Simulation summary

## Ti17Sn (space group No. 67), far pair
DFT-PBEsol results
DOS within ~0.4 eV of EF: 1.128 states/eV per atom
defect–defect interaction energy (negative if attractive): 0.098 eV

## NiAs-type SnCu (space group P63/mmc), Au substituting for Sn, 1 in 16
hybrid DFT (HSE06) results
remark: doubtful: it includes the strain energy of another functional's geometry
ΔE_sub: 0.39 eV

## (100)-oriented SrLa7 surface (space group No. 71), 9.2 Å film
DFT (r2SCAN) results
DOS within ~0.2 eV of EF: 1.549 states/eV per atom

## Fr4OCl2, film with its surfaces parallel to the (100) planes, about 14 Å thick (on the ordered crystal's own axes), with Cs for the outermost Fr
HISS+SOC results
electron affinity (EA): 1.29 eV

## Ge2Si (space group C2), (100) surface, 8.3 Å film, hydrogen-capped
hybrid DFT (HSE06) results
calculated smallest direct gap: 2.294 eV
surface energy γ relative to the bulk crystal and gas-phase H2: 0.399 J m⁻²

## (110)-oriented Ba2IrO6 surface (space group No. 225), 11.4 Å film
hybrid DFT (HSE06) results
DOS within ~0.2 eV of EF: 0.503 states/eV per atom

## BaBi2As (space group No. 12)
MACE-MPA-0 (machine-learned potential) results
transverse elastic wave velocity in the polycrystal: 1.138 km s⁻¹
Debye temperature from elastic constants: 115.9 K

## HfCuSn (space group P63mc), Zr substituting for Hf, 1 in 12
DFT-PBEsol results
DOS within ~0.4 eV of EF: 0.367 states/eV per atom

## CeTeCl (space group P4/nmm)
DFT (r2SCAN) results
magnetization M: 0.33 μB per atom

## Zr3Mn3Ge2Si, (10-10) film, about 11 Å thick (on the ordered crystal's own axes)
hybrid DFT (HSE06) results
DOS within ~0.2 eV of EF: 0.280 states/eV per atom
spin polarization near EF: -24.98 %
largest on-site spin moment: 3.816 Bohr magnetons

## NbW2MoS8 (space group No. 44), Ga(W), 1 in 4
rVV10 results
ΔE_sub: 4.07 eV

## HfFeAl5 (space group No. 123), Co(Fe), 1 in 4
rev-vdW-DF2 results
remark: doubtful: it includes the strain energy of another functional's geometry
ΔE_sub: -0.43 eV

## (110)-oriented Ni2Ge3O8 surface (space group No. 12), 9.8 Å film
r²SCAN+rVV10 results
electron affinity (EA): 4.82 eV

## Bi2STeI2, Br(I) (site 2 of 2) in a sheet, 1 in 12
MGGAC results
remark: doubtful
ionization potential (IP): 6.67 eV

## (010)-oriented Sc2AlNbO7 surface (space group No. 8), 13.3 Å film
DFT-PBEsol results
ionization potential (IP): 6.32 eV

## Fe3PtNi4 (space group No. 139), neutral V(Fe) (next to 2 Fe, 8 Ni and 2 Pt), 32-atom cell
DFT (r2SCAN) results
mean radial displacement of the defect's first coordination shell (positive outward): -0.027 angstrom
largest displacement of a host atom: 0.144 angstrom